cubic copper niobium selenide (100)/cubic copper tantalum selenide (100) interface / r2SCAN+rVV10 / shortest nearest-neighbor distance across the interface: 2.43 angstrom
cubic cesium fluoride (100)/cubic Mg3NF3(100) heterojunction / r2SCAN+rVV10 with HSE06 band edges / VBO (CsF relative to Mg3NF3): -3.09 eV / CBO (CsF relative to Mg3NF3): -1.23 eV
cubic lithium bromide (100)/tetragonal MgAs4(100) heterojunction, coincidence cell 2 / r2SCAN+rVV10 with HSE06 band edges / VBO (LiBr relative to MgAs4): -2.17 eV / CBO (LiBr relative to MgAs4): 2.56 eV
cubic gallium phosphide (111)B/rhombohedral Ca2PI(0001) heterojunction / r2SCAN+rVV10 with HSE06 band edges / VBO (GaP relative to Ca2PI): 0.0104 eV / CBO (GaP relative to Ca2PI): -0.102 eV
Fm-3m NaCl(100) on I41/a SrZnF4(001) / r2SCAN+rVV10 with HSE06 band edges / VBO (NaCl relative to SrZnF4): 1.92 eV / CBO (NaCl relative to SrZnF4): 0.950 eV
rhombohedral indium fluoride (01-12)/orthorhombic tantalum(V) nitride (110) heterojunction / r2SCAN+rVV10 with HSE06 band edges / VBO (InF3 relative to Ta3N5): -4.26 eV / CBO (InF3 relative to Ta3N5): -0.0524 eV
trigonal magnesium bromide (0001)/hexagonal thallium indium disulfide (10-14) interface, coincidence cell 2 / r2SCAN+rVV10 / work of interfacial separation: 0.133 J m-2 / shortest nearest-neighbor distance across the interface: 3.45 angstrom / interfacial dipole: -0.240 eV
F-43m ZnSe(111)A on P41212 TeO2(100) / r2SCAN+rVV10 / work of interfacial separation: 0.395 J m-2 / shortest nearest-neighbor distance across the interface: 2.00 angstrom / interfacial dipole: 0.817 eV
cubic zinc selenide (100)/defect chalcopyrite zinc indium selenide (100) heterojunction, coincidence cell 2 / r2SCAN+rVV10 with HSE06 band edges / VBO (ZnSe relative to ZnIn2Se4): 0.171 eV / CBO (ZnSe relative to ZnIn2Se4): 0.697 eV
cubic barium stannate (100)/PbFCl-type NdSF(001) interface / r2SCAN+rVV10 / work of interfacial separation: 1.03 J m-2 / shortest nearest-neighbor distance across the interface: 2.64 angstrom / interfacial dipole: -1.15 eV
Fm-3m RbF(100) on I4/mmm Sr3Ti2O7(001) / r2SCAN+rVV10 / work of interfacial separation: 0.908 J m-2 / shortest nearest-neighbor distance across the interface: 2.60 angstrom / interfacial dipole: -1.26 eV
P4/nmm SrHCl(001) on Fd-3m Ge(100) / r2SCAN+rVV10 / work of interfacial separation: 0.326 J m-2 / shortest nearest-neighbor distance across the interface: 3.57 angstrom / interfacial dipole: 0.532 eV
β-PbF2(110)/tetragonal bismuth oxyiodide (001) heterojunction / r2SCAN+rVV10 with HSE06 band edges / VBO (PbF2 relative to BiOI): -0.242 eV / CBO (PbF2 relative to BiOI): 3.18 eV
trigonal Ti6O(10-10)/monoclinic scandium niobate (010) interface / r2SCAN+rVV10 / shortest nearest-neighbor distance across the interface: 1.97 angstrom / interfacial dipole: -0.818 eV
I41/a SrWO4(001) on P4/nmm SnO(001) / r2SCAN+rVV10 / work of interfacial separation: 0.450 J m-2 / shortest nearest-neighbor distance across the interface: 3.19 angstrom / interfacial dipole: 0.0959 eV
Pm-3m VIr3(110) on P6222 NbSi2(10-10) / r2SCAN+rVV10 / work of interfacial separation: 6.64 J m-2 / shortest nearest-neighbor distance across the interface: 2.43 angstrom / contact potential difference: 0.0565 eV